Calculated properties

PBEsol on r2SCAN+rVV10 geometries run on interstitial O at the 180° domain wall on (100) in polar orthorhombic (Pca21) HfO2, opposite tetragonal pattern on the two sides of the wall, polar layers matched, in the -2 charge state, at (0, 0, 0.5) of the non-polar parent cell, 51 Å² wall area per defect (remark: not checked against measurements; the interstitial leaves its cage as the wall passes; the defect changes its form as the wall passes; uncorrected for its images' field, which can attract the wall) finished: abs(E_domain 1 − E_domain 2) of the defect = 0.001 eV
r2SCAN+rVV10 run on Mg-for-Hf substitution at the (100)-plane 180° ferroelectric domain wall in o-phase (Pca2_1) Hf0.5Zr0.5O2, tetragonal distortion reversed and polar layers not offset, cation ordering in planes alternating along c, charge -2, defect at fractional (0, 0, 0) of the non-polar parent cell, areal density one defect per 51 Å² of wall (remark: not checked against measurements; uncorrected for its images' field, which can attract the wall) finished: abs(E_domain 1 − E_domain 2) of the defect = 0.008 eV
PBEsol on r2SCAN+rVV10 geometries run on Al in place of Zr at the 180° domain wall on (100) in polar orthorhombic (Pca21) ZrO2, with the tetragonal pattern kept and the polar layers in register, charge -1, defect at (0, 0, 0) of the non-polar parent's cell, one defect per 51 Å² of wall (remark: not checked against measurements; uncorrected for its images' field, which can attract the wall) finished: abs(E_domain 1 − E_domain 2) of the defect = 0.006 eV